Calculated properties

Task: estimate the PBEsol on rescaled r2SCAN geometries result for cleavage through a sheet of Fe on Mo sites in the (001) plane of MoSi₂ (molybdenum disilicide) (space group I4/mmm) (C11b structure, 2.44 Fe per nm² or 1 per 4 primitive cells of the plane, neutral cell, cut between atomic planes 1.33 Å apart, with Si outermost on both sides) (remark: not checked against measurements).
Answer: change in the rigid work of separation per Fe atom (from the pure crystal's) -0.81 eV, peak traction (in rigid separation, estimated at r2SCAN's peak opening) 33.9 GPa and relative change in the peak traction (from the pure crystal's, estimated at r2SCAN's peak opening) -5.3 %